Computed values

- KCrAlH$_{6}$ (space group P-6m2): r2SCAN mean atomic volume 10.8 Å^3/atom